reduced-density amorphous InGaZnO4 (ρ = 5.24 g cm⁻³), O atom (neighbours Ga at 1.80 Å (which has 4 O), Zn at 1.92 Å (4 O), In at 2.16 Å (5 O); 3.18 Å from the defect) at an O vacancy holding one H (charge +1; as H on metal; the missing O was bonded to 2 In, 1 Ga and 1 Zn; nearest metals Ga at 1.8 Å, Zn at 2.0 Å, In at 2.5 Å, In at 3.1 Å and In at 3.7 Å) by HSE06 on r²SCAN geometries (remark: such values missed their lab check; a learned potential made the glass) -> quadrupole coupling C_Q of ¹⁷O -2.81 MHz, field-gradient asymmetry η 0.82